Simulation summary

transition-state theory on ωB97M-V//r2SCAN+rVV10 gives the reaction O-H* + HfCp2Cl2 → O-Hf(C5H5)Cl2* + CpH (HfCp2Cl2 = dichlorobis(cyclopentadienyl)hafnium) at a full inhibitor layer of bis(dimethylamino)dimethylsilane (bound by SiMe2(NMe2)2 + H* → SiC4H12N* + C2H7N; 2.1 per nm²) on a-SiO2 with a surface OH coverage of 4.1 per nm² (1.45 nm² slab cell, gas phase at 10 Pa) (remark: not checked against measurements; one patch of a glass that a learned potential made; the slab has a lower form; with estimated vibrations) a log10 of net reaction events per site per second at 150 °C, disregarding competing reactions of -19.3, a log10 of net reaction events per site per second at 250 °C, disregarding competing reactions of -16.2 and a log10 of net reaction events per site per second at 350 °C, disregarding competing reactions of -14.1.
transition-state theory on r2SCAN+rVV10 predicts that the reaction N-H* + HfCl4 → N-HfCl3* + HCl at a full inhibitor layer of butanal (bound by butanal → C4H8O*; 0.9 per nm²) on a-Si3N4 with 4.3 NH2/nm² and 4.3 NH/nm² (1.16 nm² slab cell, gas phase at 10 Pa) (remark: not checked against measurements; from a constrained structure, not a true saddle; its edge-sharing tetrahedra may be unusually reactive; one patch of a glass that a learned potential made; the slab has a lower form; with estimated vibrations) has a log10 of net reaction events per site per second at 150 °C, disregarding competing reactions of 3.5, a log10 of net reaction events per site per second at 250 °C, disregarding competing reactions of 4.1 and a log10 of net reaction events per site per second at 350 °C, disregarding competing reactions of 4.1.
transition-state theory on r2SCAN+rVV10 predicts that the reaction [CH3O3S]* + Ru(EtCp)2 → EtCp* + [CH3O3S]Ru(EtCp)* (Ru(EtCp)2 = bis(ethylcyclopentadienyl)ruthenium) at a full inhibitor layer of methanesulfonic acid (bound by MeSO3H → CH3SO3* + ½ H2; 5.7 per nm²), less one molecule per cell, on bare Ru(0001) surface (1.57 nm² slab cell, gas phase at 10 Pa) (remark: not checked against measurements; from a constrained structure, not a true saddle; the final products' energy is unknown; with estimated vibrations) has a log10 of net reaction events per site per second at 150 °C, disregarding competing reactions of -81.7, a log10 of net reaction events per site per second at 250 °C, disregarding competing reactions of -66.4 and a log10 of net reaction events per site per second at 350 °C, disregarding competing reactions of -55.9.
transition-state theory on optB88-vdW//r2SCAN+rVV10 predicts that the reaction Ta(NMe2)5 → Ta(NMe2)4* + NMe2* (Ta(NMe2)5 = pentakis(dimethylamido)tantalum) at a full inhibitor layer of (dimethylamino)trimethylsilane (bound by SiMe3(NMe2) → SiC5H14N* + ½ H2; 2.0 per nm²), less one molecule per cell, on bare W(110) surface (1.48 nm² slab cell, gas phase at 10 Pa) (remark: not checked against measurements; a product has no bond to the surface, and might desorb; its electronic state is in doubt; the product can fall back, so it assumes a further step that takes 1 s; the top may be a constrained point on the way into the layer; with estimated vibrations) has a log10 of net reaction events per site per second at 150 °C, disregarding competing reactions of -5.0, a log10 of net reaction events per site per second at 250 °C, disregarding competing reactions of -6.8 and a log10 of net reaction events per site per second at 350 °C, disregarding competing reactions of -8.6.